Relaxed structures from a DFT study of Ga on Si's site near the interface of Si3N4 on the polar faces of Al0.25Ga0.75N

They can include metastable forms and reference structures, such as a clean host or a free molecule. Learned potentials proposed many of the starting structures, and made any amorphous part.

A periodic cell (Al20Ga56H21N146Si49, net moment 1 μB), relaxed in r2SCAN:
292
Lattice="11.4786 0 0 -0.4415 11.4701 0 -0.3003 -0.2072 23.7841" pbc="T T T"
H 7.173 10.293 0.017
N 10.14 1.17 0.507
N 9.091 4.343 0.721
N -0.149 6.639 0.731
N 4.256 11.036 0.745
N 6.923 1.946 0.803
N 3.754 2.685 0.822
N 6.002 4.995 0.825
N 2.042 8.86 0.845
N 1.576 0.384 0.929
N 0.678 3.457 0.862
N 5.162 8.011 0.922
N 10.48 9.655 0.859
N 3.016 5.788 1.012
N 8.21 7.34 0.963
N 7.404 10.388 0.999
Ga 8.678 2.45 1.269
Al 9.181 10.95 1.327
Ga 6.475 0.243 1.432
Ga 3.303 0.86 1.412
Al 0.346 1.643 1.368
Ga 5.611 3.146 1.414
Ga 1.684 7.014 1.412
Al 0.763 10.162 1.417
Ga 2.494 4.061 1.463
Ga 10.872 4.803 1.452
Ga 7.764 5.528 1.48
Al 4.684 6.245 1.488
Ga 10.015 7.87 1.452
Ga 3.826 9.305 1.492
Ga 6.9 8.609 1.555
N 9.167 10.917 3.246
N 0.31 1.722 3.287
N 8.735 2.488 3.276
N 0.804 10.054 3.329
N 6.474 0.179 3.378
N 3.443 0.927 3.368
N 5.607 3.294 3.371
N 2.521 4.027 3.417
N 10.907 4.81 3.357
N 7.771 5.522 3.399
N 4.771 6.31 3.4
N 1.67 7.094 3.402
N 10.023 7.836 3.378
N 3.838 9.299 3.419
N 6.885 8.594 3.463
Ga 1.641 0.422 3.921
Ga 6.945 1.987 3.94
Al 2.985 5.804 3.927
Ga 10.048 1.219 3.954
Ga 3.849 2.726 3.99
Ga 0.756 3.486 3.983
Ga 9.145 4.258 3.98
Al 6.032 5.031 3.99
Ga -0.096 6.584 4.016
Ga 8.257 7.321 4.014
Al 5.158 8.061 4.026
Al 2.082 8.838 4.006
Ga 10.492 9.644 3.959
Ga 7.402 10.412 3.98
Ga 4.292 11.121 4.034
N 1.665 0.446 5.894
N 10.064 1.215 5.904
N 6.954 1.942 5.911
N 3.863 2.734 5.934
N 0.742 3.528 5.936
N 9.215 4.287 5.925
N 6.071 5.027 5.873
N 2.964 5.827 5.856
N 8.29 7.345 5.942
N 5.155 8.117 5.904
N 2.132 8.841 5.905
N 10.503 9.644 5.903
N 7.388 10.441 5.93
N -0.068 6.544 5.964
N 4.338 11.114 5.986
Al 6.517 0.2 6.536
Ga 8.729 2.485 6.52
Ga 5.638 3.244 6.539
Ga 2.54 4.036 6.527
Al 10.951 4.787 6.534
Ga 7.836 5.542 6.517
Ga 4.74 6.306 6.523
Al 1.69 7.081 6.493
Ga 10.076 7.862 6.54
Ga 6.94 8.633 6.519
Al 3.863 9.354 6.529
Ga 3.425 0.949 6.561
Ga 0.356 1.723 6.56
Ga 0.802 10.134 6.554
Ga 9.177 10.907 6.552
N 6.527 0.213 8.44
N 10.98 4.784 8.429
N 1.716 7.089 8.38
N 3.916 9.323 8.417
N 3.413 0.995 8.519
N 0.406 1.696 8.527
N 8.746 2.5 8.459
N 5.623 3.282 8.496
N 2.603 4.001 8.488
N 7.812 5.549 8.45
N 4.819 6.311 8.482
N 10.089 7.905 8.48
N 6.935 8.622 8.46
N 0.835 10.186 8.52
N 9.198 10.914 8.498
Ga 9.188 4.309 9.035
Ga -0.05 6.601 9.021
Ga 8.302 7.354 9.027
Al 5.217 8.084 9.036
Ga 10.077 1.236 9.107
Ga 6.975 1.998 9.093
Al 3.894 2.748 9.096
Ga 0.835 3.511 9.131
Al 6.096 5.03 9.064
Ga 3.016 5.812 9.086
Ga 2.147 8.852 9.099
Ga 7.419 10.404 9.088
Ga 4.301 11.132 9.062
Al 1.71 0.451 9.155
Ga 10.547 9.69 9.181
N -0.009 6.653 10.941
N 8.348 7.378 10.939
N 5.232 8.088 10.924
N 10.076 1.308 11.045
N 3.921 2.757 10.989
N 9.202 4.323 10.957
N 6.134 5.008 10.962
N 2.98 5.851 11.032
N 7.445 10.413 11.048
N 4.277 11.057 11.001
N 1.693 0.461 11.066
N 7.056 1.994 11.063
N 0.834 3.499 11.135
N 2.197 8.811 11.059
N 10.563 9.759 11.192
Ga 10.98 4.874 11.514
Ga 6.482 0.179 11.568
Al 0.363 1.707 11.637
Al 8.803 2.592 11.585
Ga 5.679 3.232 11.625
Ga 7.872 5.62 11.607
Ga 4.792 6.282 11.573
Ga 10.105 7.909 11.596
Ga 7.002 8.603 11.579
Al 3.946 9.278 11.581
Ga 3.477 0.967 11.705
Al 1.682 7.081 11.652
Ga 9.15 11.038 11.746
Ga 2.637 4.058 11.753
Ga 0.95 10.129 11.817
H 0.237 1.468 13.208
H 3.677 1.113 13.27
N 6.164 0.061 13.402
N 8.994 2.975 13.392
N 10.825 5.235 13.43
N 8.104 5.772 13.531
N 5.048 6.144 13.479
N 1.422 7.19 13.522
N 10.014 7.844 13.494
N 7.026 8.301 13.482
N 4.099 8.737 13.528
N 3.06 4.274 13.603
N 5.651 3.17 13.739
N 1.578 9.881 13.733
N 9.091 0.026 13.768
H 0.025 4.565 13.843
H 6.632 3.424 13.912
H 4.3 9.675 13.915
Si 9.207 4.589 13.959
Si 8.438 7.414 14.032
Si -0.184 6.867 14.085
Si 5.526 7.653 14.055
H 0.507 2.662 14.188
Si 4.63 4.677 14.228
Si 2.403 8.411 14.245
H 9.383 10.993 14.332
Si 5.72 1.393 14.443
Si 7.037 11.211 14.442
Si 8.922 1.744 14.562
N 0.617 3.418 14.879
Si 2.238 3.908 15.027
Si 0.865 10.647 15.011
N 7.349 1.402 15.146
N 1.544 0.837 15.33
N 10.65 10.651 15.5
N 9.337 4.34 15.627
N 4.756 0.525 15.714
N 10.184 1.854 15.749
N 3.407 2.762 15.678
N -0.337 6.777 15.836
N 5.73 7.681 15.785
N 8.527 7.81 15.762
N 6.697 10.209 15.756
N 2.847 8.199 15.928
Si 10.745 3.456 15.999
N 4.776 4.859 15.995
Si -0.064 0.795 16.142
Si 3.085 1.181 16.061
N 2.078 5.336 16.058
H 9.108 5.064 16.29
Si 7.113 8.617 16.289
N 1.265 10.063 16.609
Si 4.372 8.028 16.685
Si 5.404 10.959 16.726
Si 9.874 7.504 16.803
Si 4.534 3.352 16.856
Si 0.638 5.735 16.858
H 6.477 2.179 16.964
Si 3.461 5.396 17.028
Si -0.359 10.163 17.114
Si 2.61 9.428 17.268
N 4.344 9.691 17.279
N -0.053 4.163 17.372
N 5.699 2.394 17.593
N 2.755 1.253 17.733
H 7.011 6.154 17.727
N -0.107 0.261 17.841
N 10.41 8.839 17.854
N 6.946 0.197 18.024
N 3.41 4.003 18.036
N 3.803 6.831 17.97
N 7.196 8.87 17.976
H 2.092 0.571 18.082
N 9.579 6.378 18.057
N 0.84 6.654 18.314
Si 2.582 2.659 18.723
Si 8.076 5.876 18.729
Si 7.486 10.443 18.715
N 9.907 2.282 18.933
N 2.24 9.028 18.933
Si 5.961 1.318 19.005
H 8.97 2.684 18.976
Si -0.34 3.511 18.979
Si 2.268 7.308 18.971
Si 10.85 6.289 19.224
Si 10.434 0.693 19.279
N 8.203 4.362 19.334
N 1.019 2.549 19.445
N 9.103 10.629 19.365
Si 6.697 8.231 19.518
Si 10.263 9.251 19.546
N 5.015 0.007 19.792
Si 4.425 6.448 19.911
N -0.296 4.868 19.988
N 7.721 7.005 20.045
N 5.101 8.031 20.047
N 3.59 2.378 20.057
N 5.343 4.997 20.106
N 6.742 9.862 20.152
N 6.204 2.525 20.253
Si 1.848 10.025 20.348
N 2.183 0.254 20.384
Si 6.992 4.053 20.361
N 2.781 6.505 20.368
N 10.319 7.566 20.446
N 0.112 9.814 20.465
Si 3.776 0.788 20.633
Si 4.718 3.454 20.61
Si 4.894 9.814 20.619
Ga 1.587 4.983 20.84
Si 1.101 1.513 20.864
H -0.242 10.633 20.99
N 10.996 0.825 21.068
Si 8.729 7.336 21.388
N 3.238 9.818 21.457
N -0.17 7.478 21.563
H 0.229 8.403 21.672
Si 7.335 10.137 21.767
N 8.374 0.32 22.005
N 7.205 4.24 22.118
N 8.326 8.794 22.131
N 5.592 10.184 22.244
N 4.038 0.934 22.326
N 1.607 2.39 22.291
N 4.397 3.68 22.294
N 9.328 5.938 22.322
H 7.563 0.842 22.355
Si 9.82 1.235 22.398
N 10.05 3.011 22.391
N 0.652 5.008 22.537
H 5.413 6.128 22.481
Si 8.822 4.301 22.724
Si -0.487 6.217 22.749
Si 4.065 10.815 22.776
Si 3.345 2.409 22.876
Si 0.302 3.41 22.904
Si 5.674 4.717 22.865
H 1.848 8.647 23.612
H 10.099 9.375 23.621
H 7.9 7.232 23.732
H 4.89 7.84 23.685

A periodic cell (Al20Ga56H21N146Si49, net moment 1 μB), relaxed in r2SCAN:
292
Lattice="11.4786 0 0 -0.4415 11.4701 0 -0.3003 -0.2072 23.7841" pbc="T T T"
H 7.185 10.259 0.009
N 10.137 1.147 0.494
N 9.104 4.336 0.717
N 4.25 11.021 0.731
N 6.919 1.934 0.795
N 3.759 2.673 0.819
N 6.009 4.988 0.823
N 1.572 0.351 0.941
N 0.673 3.405 0.881
N -0.17 6.559 0.905
N 5.155 7.993 0.92
N 2.032 8.827 0.895
N 10.477 9.617 0.878
N 2.996 5.764 1.011
N 8.212 7.327 0.966
N 7.399 10.369 0.994
Ga 8.675 2.435 1.25
Al 9.179 10.923 1.322
Ga 6.471 0.226 1.417
Ga 3.299 0.841 1.406
Al 0.339 1.601 1.383
Ga 5.613 3.136 1.412
Al 0.762 10.128 1.432
Ga 2.485 4.03 1.472
Ga 10.868 4.739 1.51
Ga 7.773 5.517 1.483
Al 4.676 6.227 1.484
Ga 1.679 7.002 1.476
Ga 10.002 7.847 1.51
Ga 3.811 9.288 1.479
Ga 6.894 8.59 1.551
N 9.162 10.9 3.245
N 0.305 1.696 3.3
N 8.73 2.471 3.268
N 0.796 10.035 3.348
N 6.47 0.164 3.368
N 3.44 0.912 3.366
N 5.604 3.279 3.369
N 2.517 4.007 3.425
N 10.902 4.769 3.406
N 7.769 5.506 3.403
N 4.76 6.29 3.397
N 10.014 7.821 3.424
N 3.834 9.285 3.416
N 1.673 7.067 3.451
N 6.878 8.576 3.462
Ga 1.64 0.4 3.927
Ga 6.941 1.97 3.933
Ga 10.039 1.201 3.955
Ga 3.848 2.707 3.991
Ga 0.756 3.455 4.005
Ga 9.133 4.234 3.997
Al 6.028 5.016 3.988
Al 2.984 5.78 3.954
Ga -0.103 6.557 4.036
Ga 8.244 7.305 4.03
Al 5.149 8.047 4.022
Al 2.081 8.823 4.016
Ga 10.486 9.634 3.977
Ga 7.395 10.396 3.975
Ga 4.289 11.104 4.028
N 1.662 0.434 5.9
N 10.058 1.203 5.907
N 6.95 1.93 5.907
N 3.861 2.719 5.935
N 9.206 4.271 5.938
N 6.066 5.014 5.872
N 2.963 5.808 5.874
N 5.149 8.103 5.902
N 2.129 8.83 5.915
N 10.497 9.636 5.918
N 7.382 10.429 5.928
N 0.742 3.51 5.953
N -0.074 6.529 5.981
N 8.281 7.332 5.955
N 4.335 11.103 5.983
Al 6.511 0.19 6.533
Ga 8.722 2.47 6.526
Ga 5.635 3.231 6.538
Ga 2.539 4.018 6.537
Al 10.946 4.771 6.541
Ga 7.828 5.528 6.522
Ga 4.739 6.293 6.527
Al 1.687 7.068 6.496
Ga 10.07 7.851 6.543
Ga 6.931 8.624 6.519
Al 3.859 9.344 6.529
Ga 3.422 0.936 6.563
Ga 0.351 1.706 6.567
Ga 0.799 10.124 6.559
Ga 9.169 10.898 6.555
N 6.521 0.207 8.438
N 10.975 4.774 8.434
N 1.713 7.081 8.383
N 3.913 9.318 8.416
N 3.409 0.988 8.522
N 0.401 1.687 8.533
N 8.741 2.491 8.463
N 5.619 3.274 8.497
N 2.6 3.991 8.495
N 7.806 5.54 8.454
N 4.816 6.304 8.484
N 10.085 7.899 8.483
N 6.929 8.617 8.46
N 0.832 10.181 8.525
N 9.191 10.909 8.501
Ga 9.182 4.3 9.036
Ga -0.054 6.592 9.017
Ga 8.296 7.347 9.021
Al 5.211 8.079 9.031
Ga 10.072 1.229 9.113
Ga 6.97 1.991 9.094
Al 3.891 2.74 9.099
Ga 0.831 3.503 9.133
Al 6.092 5.022 9.063
Ga 3.012 5.804 9.084
Ga 2.143 8.846 9.095
Ga 7.413 10.4 9.086
Ga 4.297 11.126 9.062
Al 1.706 0.446 9.159
Ga 10.542 9.685 9.177
N -0.012 6.649 10.937
N 8.342 7.376 10.931
N 5.223 8.086 10.916
N 3.917 2.755 10.992
N 9.198 4.32 10.956
N 6.13 5.005 10.96
N 2.976 5.847 11.029
N 7.44 10.415 11.045
N 4.273 11.055 11.001
N 1.688 0.463 11.071
N 10.072 1.308 11.051
N 7.052 1.993 11.065
N 0.831 3.498 11.136
N 2.192 8.811 11.053
N 10.558 9.76 11.187
Ga 10.976 4.872 11.511
Ga 6.477 0.178 11.568
Al 0.358 1.71 11.642
Al 8.799 2.593 11.589
Ga 5.675 3.231 11.622
Ga 7.868 5.617 11.6
Ga 4.788 6.281 11.564
Al 1.68 7.081 11.642
Ga 10.101 7.908 11.578
Ga 6.994 8.603 11.56
Al 3.94 9.277 11.574
Ga 3.474 0.965 11.708
Ga 9.145 11.037 11.745
Ga 2.632 4.057 11.752
Ga 0.945 10.128 11.809
H 0.228 1.497 13.217
H 3.681 1.118 13.273
N 6.161 0.071 13.404
N 8.987 2.986 13.397
N 10.824 5.238 13.426
N 8.1 5.779 13.522
N 5.04 6.147 13.469
N 1.422 7.201 13.51
N 10.01 7.848 13.473
N 7.014 8.307 13.457
N 4.095 8.742 13.521
N 3.049 4.279 13.604
N 5.647 3.178 13.735
N 1.585 9.896 13.721
N 9.09 0.038 13.771
H 0.023 4.575 13.847
H 6.628 3.435 13.907
H 4.301 9.681 13.903
Si 9.204 4.6 13.962
Si 8.427 7.427 14.002
Si 5.521 7.657 14.038
Si -0.185 6.876 14.064
H 0.49 2.69 14.217
Si 4.625 4.682 14.219
Si 2.399 8.423 14.235
H 9.389 11.01 14.332
Si 5.719 1.405 14.441
Si 7.037 11.223 14.442
Si 8.92 1.756 14.564
N 0.609 3.437 14.915
Si 2.237 3.919 15.034
Si 0.89 10.691 14.991
N 7.347 1.413 15.147
N 1.564 0.881 15.308
N 10.678 10.698 15.469
N 9.333 4.369 15.634
N 4.757 0.545 15.719
N 3.421 2.788 15.685
N 8.512 7.844 15.714
N 10.175 1.878 15.76
N -0.334 6.799 15.81
N 5.727 7.691 15.767
N 6.692 10.219 15.751
N 2.838 8.211 15.923
Si 10.727 3.48 16.025
N 4.785 4.876 15.984
Si -0.046 0.837 16.123
Si 3.093 1.208 16.065
N 2.074 5.35 16.064
H 9.119 5.103 16.295
Si 7.106 8.627 16.279
N 1.297 10.126 16.596
Si 9.855 7.543 16.743
Si 4.374 8.047 16.663
Si 5.407 10.974 16.721
Si 0.623 5.758 16.842
Si 4.555 3.372 16.857
H 6.492 2.193 16.958
Si 3.47 5.405 17.01
Si -0.338 10.204 17.08
Si 2.617 9.447 17.256
N 4.348 9.701 17.267
N -0.064 4.205 17.398
N 5.723 2.419 17.595
N 2.748 1.296 17.734
H 6.948 6.115 17.731
N -0.089 0.303 17.823
N 10.42 8.875 17.765
N 9.521 6.371 17.94
N 3.816 6.841 17.945
N 6.951 0.202 18.01
N 3.436 4.032 18.038
N 7.2 8.857 17.971
H 2.108 0.602 18.1
N 0.807 6.68 18.307
Si 2.615 2.695 18.731
Si 8.047 5.902 18.714
Si 7.486 10.441 18.701
H 9.027 2.74 18.934
Si 2.293 7.305 18.908
N 2.248 9.016 18.915
Si 5.987 1.327 18.999
N 9.967 2.341 18.966
Si -0.287 3.57 19.004
Si 10.726 6.496 19.169
Si 10.44 0.711 19.262
N 8.273 4.393 19.341
N 9.097 10.666 19.317
N 1.079 2.672 19.506
Si 6.688 8.217 19.522
Si 10.235 9.253 19.483
N 5.026 0.029 19.773
N -0.203 5.073 19.948
Si 4.478 6.422 19.873
N 5.077 8.032 20.025
N 3.626 2.4 20.059
N 5.389 4.977 20.091
N 7.626 6.943 20.082
N 6.735 9.857 20.136
N 2.817 6.384 20.247
N 10.087 7.704 20.188
N 6.274 2.528 20.253
Si 1.822 10.026 20.335
N 2.185 0.271 20.351
Si 7.05 4.075 20.366
N 0.106 9.8 20.415
Si 3.78 0.79 20.621
Si 4.789 3.43 20.618
Si 4.89 9.825 20.601
Si 1.115 1.529 20.86
N 11.005 0.843 21.044
H -0.251 10.584 20.982
Ga 1.329 5.843 21.198
Si 8.791 7.39 21.321
N 3.236 9.839 21.42
H 0.25 8.21 21.699
Si 7.333 10.135 21.754
N 8.367 0.326 21.975
N 7.254 4.282 22.117
N 8.322 8.809 22.123
N 0.586 7.375 22.16
N 5.586 10.184 22.226
N 4.05 0.933 22.314
H 7.554 0.86 22.3
N 1.63 2.363 22.301
N 4.428 3.68 22.287
N 9.424 6.013 22.332
Si 9.813 1.226 22.375
N 10.056 3.002 22.376
H 5.419 6.13 22.474
N 0.585 4.922 22.611
Si 8.875 4.354 22.726
Si 4.06 10.807 22.761
Si 3.363 2.405 22.873
Si 0.301 3.325 22.918
Si 5.703 4.725 22.864
Si -0.422 6.271 22.945
H 10.103 9.329 23.64
H 7.932 7.228 23.734
H 4.887 7.823 23.683
H 1.716 8.498 23.657

A periodic cell (Al20Ga56H21N146Si49, charge -2, net moment 1 μB), relaxed in r2SCAN:
292
Lattice="11.4786 0 0 -0.4415 11.4701 0 -0.3003 -0.2072 23.7841" pbc="T T T"
H 7.176 10.255 0.002
N 10.136 1.133 0.485
N 9.097 4.332 0.708
N 4.245 11.013 0.728
N 6.912 1.928 0.788
N 3.749 2.665 0.819
N 6.009 4.981 0.82
N 1.568 0.34 0.942
N 0.665 3.387 0.888
N -0.171 6.554 0.91
N 5.152 7.984 0.918
N 2.027 8.816 0.884
N 10.472 9.609 0.872
N 3.006 5.757 1.05
N 8.208 7.323 0.962
N 7.393 10.363 0.986
Ga 8.674 2.428 1.243
Al 9.175 10.917 1.313
Ga 6.465 0.222 1.414
Ga 3.294 0.834 1.406
Al 0.331 1.59 1.378
Ga 5.606 3.13 1.408
Al 0.758 10.116 1.426
Ga 2.474 4.026 1.469
Ga 10.863 4.73 1.504
Ga 7.773 5.509 1.478
Al 4.68 6.218 1.493
Ga 1.679 6.989 1.471
Ga 10.001 7.837 1.504
Ga 6.89 8.584 1.546
Ga 3.804 9.278 1.471
N 9.157 10.891 3.238
N 0.299 1.684 3.298
N 8.723 2.466 3.264
N 0.794 10.024 3.344
N 6.464 0.158 3.365
N 3.436 0.903 3.365
N 5.598 3.275 3.367
N 2.51 3.995 3.428
N 10.897 4.761 3.404
N 7.765 5.5 3.401
N 4.768 6.286 3.406
N 10.009 7.813 3.421
N 3.829 9.276 3.411
N 1.668 7.063 3.452
N 6.873 8.572 3.458
Ga 1.634 0.391 3.923
Ga 10.031 1.194 3.949
Ga 6.938 1.965 3.933
Al 2.982 5.772 3.937
Ga 3.843 2.7 3.99
Ga 0.749 3.445 4.003
Ga 9.129 4.226 3.996
Al 6.029 5.008 3.99
Ga -0.107 6.548 4.031
Ga 8.239 7.299 4.026
Al 5.147 8.042 4.022
Al 2.078 8.814 4.014
Ga 10.481 9.626 3.972
Ga 7.393 10.392 3.972
Ga 4.285 11.096 4.025
N 1.661 0.426 5.898
N 10.054 1.195 5.904
N 6.944 1.922 5.909
N 3.858 2.712 5.937
N 9.203 4.266 5.941
N 6.064 5.006 5.874
N 2.961 5.801 5.867
N 5.144 8.099 5.902
N 2.127 8.823 5.914
N 10.495 9.628 5.916
N 7.378 10.424 5.928
N 0.737 3.503 5.954
N -0.075 6.52 5.98
N 8.274 7.326 5.953
N 4.332 11.094 5.983
Al 6.507 0.183 6.533
Ga 8.719 2.463 6.524
Ga 5.631 3.224 6.54
Ga 2.534 4.012 6.533
Al 10.943 4.764 6.54
Ga 7.826 5.522 6.523
Ga 4.735 6.287 6.522
Al 1.684 7.06 6.489
Ga 10.066 7.841 6.539
Ga 6.928 8.619 6.519
Al 3.855 9.338 6.529
Ga 3.419 0.929 6.563
Ga 0.346 1.697 6.566
Ga 0.796 10.118 6.557
Ga 9.166 10.892 6.554
N 6.515 0.203 8.44
N 10.972 4.768 8.435
N 1.711 7.075 8.379
N 3.909 9.313 8.418
N 3.406 0.983 8.526
N 0.397 1.68 8.536
N 8.736 2.485 8.464
N 5.612 3.271 8.502
N 2.597 3.986 8.496
N 7.8 5.533 8.457
N 4.812 6.3 8.484
N 10.079 7.89 8.48
N 6.923 8.613 8.462
N 0.831 10.176 8.524
N 9.187 10.903 8.502
Ga 9.178 4.294 9.035
Ga -0.058 6.587 9.014
Ga 8.291 7.341 9.02
Al 5.208 8.074 9.031
Ga 10.068 1.223 9.114
Ga 6.966 1.986 9.095
Al 3.886 2.735 9.101
Ga 0.827 3.495 9.134
Al 6.086 5.018 9.065
Ga 3.008 5.799 9.083
Ga 2.138 8.84 9.094
Ga 7.41 10.397 9.089
Ga 4.294 11.121 9.065
Al 1.702 0.441 9.159
Ga 10.539 9.677 9.176
N -0.014 6.643 10.935
N 8.336 7.37 10.93
N 5.219 8.081 10.916
N 3.914 2.75 10.995
N 9.193 4.316 10.957
N 6.124 5.003 10.963
N 2.971 5.844 11.03
N 4.269 11.051 11.008
N 1.686 0.459 11.072
N 10.068 1.305 11.055
N 7.048 1.99 11.068
N 0.829 3.493 11.139
N 2.191 8.805 11.054
N 7.435 10.413 11.051
N 10.559 9.755 11.186
Ga 10.973 4.866 11.509
Ga 6.474 0.175 11.575
Al 0.354 1.704 11.641
Al 8.795 2.589 11.593
Ga 5.672 3.228 11.624
Ga 7.864 5.613 11.601
Ga 4.783 6.278 11.565
Al 1.675 7.078 11.641
Ga 10.097 7.907 11.571
Ga 6.991 8.6 11.559
Al 3.936 9.271 11.574
Ga 3.469 0.962 11.711
Ga 2.628 4.054 11.752
Ga 0.94 10.123 11.811
Ga 9.147 11.029 11.754
H 0.231 1.503 13.217
H 3.674 1.118 13.276
N 6.16 0.081 13.413
N 8.976 2.986 13.4
N 10.816 5.237 13.421
N 8.093 5.776 13.525
N 5.034 6.146 13.472
N 1.413 7.202 13.507
N 10 7.846 13.466
N 7.006 8.302 13.456
N 4.09 8.739 13.519
N 3.05 4.276 13.603
N 5.644 3.179 13.741
N 1.587 9.896 13.725
N 9.08 0.051 13.791
H 0.015 4.575 13.847
H 6.626 3.435 13.908
H 4.294 9.677 13.905
Si 9.199 4.599 13.967
Si 8.42 7.425 14.004
Si 5.515 7.657 14.04
Si -0.196 6.875 14.06
H 0.488 2.692 14.204
Si 4.622 4.681 14.224
Si 2.392 8.421 14.237
H 9.385 11.022 14.345
Si 5.713 1.411 14.453
Si 7.032 11.233 14.457
Si 8.914 1.762 14.576
N 0.608 3.44 14.901
Si 2.232 3.923 15.032
Si 0.888 10.69 14.992
N 7.339 1.423 15.162
N 1.565 0.88 15.307
N 10.676 10.706 15.458
N 9.332 4.365 15.635
N 4.749 0.543 15.723
N 3.416 2.788 15.683
N 8.504 7.844 15.711
N 10.179 1.885 15.757
N -0.348 6.795 15.794
N 5.717 7.694 15.767
N 6.683 10.219 15.756
N 2.835 8.215 15.918
Si 10.735 3.486 16.031
N 4.78 4.875 15.988
N 2.074 5.358 16.049
Si -0.046 0.841 16.12
Si 3.088 1.209 16.069
H 9.129 5.1 16.302
Si 7.099 8.624 16.282
N 1.284 10.12 16.598
Si 9.85 7.535 16.742
Si 4.364 8.045 16.667
Si 5.396 10.971 16.729
Si 0.624 5.773 16.841
Si 4.544 3.374 16.863
H 6.483 2.2 16.972
Si 3.459 5.409 17.011
Si -0.355 10.206 17.073
Si 2.604 9.444 17.263
N 4.337 9.7 17.267
N -0.048 4.21 17.389
N 5.704 2.413 17.601
N 2.736 1.299 17.734
H 6.939 6.168 17.724
N 10.385 8.887 17.743
N -0.096 0.306 17.813
N 9.515 6.36 17.929
N 3.806 6.844 17.941
N 6.937 0.199 18.016
N 3.42 4.032 18.034
N 7.183 8.853 17.973
H 2.095 0.605 18.099
N 0.799 6.736 18.255
Si 2.595 2.7 18.734
Si 8.037 5.899 18.697
Si 7.475 10.436 18.704
N 9.964 2.357 18.949
H 9.023 2.76 18.926
Si 2.26 7.303 18.902
N 2.254 9.023 18.923
Si 5.971 1.324 19.007
Si -0.298 3.62 19.033
Si 10.426 0.729 19.247
Si 10.744 6.439 19.165
N 8.193 4.365 19.264
N 9.085 10.672 19.305
N 1.066 2.676 19.507
Si 6.678 8.198 19.526
Si 10.223 9.24 19.468
N 5.013 0.022 19.775
Si 4.433 6.415 19.882
N -0.301 5.043 19.977
N 5.064 8.019 20.035
N 3.613 2.395 20.057
N 5.352 4.973 20.097
N 7.623 6.927 20.082
N 6.723 9.844 20.135
N 2.771 6.372 20.239
N 10.085 7.691 20.158
N 6.251 2.521 20.262
Si 7.023 4.075 20.344
Si 1.808 10.021 20.335
N 2.173 0.267 20.352
N 0.091 9.805 20.394
Si 3.766 0.785 20.621
Si 4.77 3.425 20.626
Si 4.878 9.812 20.603
Si 1.102 1.532 20.852
H -0.268 10.595 20.949
N 10.994 0.842 21.028
Ga 1.212 5.759 21.108
Si 8.808 7.378 21.308
N 3.226 9.836 21.424
H 0.201 8.176 21.672
Si 7.332 10.127 21.748
N 8.361 0.319 21.969
N 7.249 4.286 22.099
N 0.574 7.358 22.131
N 8.327 8.804 22.106
N 5.579 10.178 22.225
N 4.041 0.928 22.313
H 7.55 0.853 22.297
N 1.62 2.352 22.302
N 4.421 3.67 22.295
N 9.42 6.016 22.349
Si 9.813 1.223 22.367
N 10.049 2.996 22.382
H 5.409 6.123 22.474
Si 8.876 4.356 22.712
N 0.622 4.92 22.658
Si 4.052 10.801 22.758
Si 3.348 2.398 22.874
Si 0.298 3.332 22.922
Si 5.7 4.719 22.859
Si -0.405 6.254 22.944
H 1.705 8.48 23.645
H 10.102 9.319 23.633
H 7.936 7.213 23.729
H 4.881 7.806 23.681
